A single iridium impurity atom in pentlandite-type Co₈RhS₈ was studied in DFT (r2SCAN) (remark: it replaces Rh), where its heat of solution at saturation equals 0.29 eV and its change of volume equals -1.2 Å³ per solute atom. Within DFT (r2SCAN), double perovskite La₂NiIrO₆(113̄) (top layer O, then 3 O) is found to have a surface energy of 1.32 J/m². Within r²SCAN+rVV10, Hg₄SeS₃ [#31] is found to have a formation energy of -0.20 eV per atom. C15 NdPt₂(100) (top layer half a plane of Nd, then 2 Pt) was studied in DFT (r2SCAN), where its work function equals 3.21 eV. Antimony at the tin position (SbSn) in tin(II) monofluorophosphate [#14] was studied in r²SCAN+rVV10 with HSE06 band edges (remark: further charges may be stable), where its transition level above valence band (+1/0) equals 2.96 eV, its transition level below conduction band (+1/0) equals 1.50 eV, its transition level above valence band (0/-1) equals 3.10 eV and its transition level below conduction band (0/-1) equals 1.35 eV. Within r²SCAN+rVV10 with HSE06 band edges, nitrogen at the selenium position (NSe) in MgZnSe₂ [#31] (site 2a at 0 0.87 0.24) (remark: further charges may be stable) is found to have a unpaired electrons (charge 0) of 1 and a unpaired electrons (charge -1) of 0.00. Within DFT (r2SCAN), the (100) surface of orthorhombic ZnSiN2 [Pna21] (ending in N over ZnSi, N and N) is found to have a surface energy of 2.15 J/m². Within r²SCAN+U, manganese(III) fluoride(101̄) [#15] (top layer F, then MnF) is found to have a tensile surface stress averaged over directions of 0.4 N/m.